Computed values

Within r²SCAN, Ba4SrTe5 [I4/mmm] is found to have an Eg (r2SCAN, no SOC) of 1.95 eV.
(H3O)UVO6 [P2_1/c] was studied in r²SCAN, where its Eg (r2SCAN, no SOC) equals 2.42 eV.
C2H4N6O [Pnn2] was studied in r²SCAN, where its Eg (r2SCAN, no SOC) equals 3.89 eV.
Within r²SCAN, Fr2AgGaCl6 [Fm-3m] is found to have an Eg (r2SCAN, no SOC) of 1.50 eV.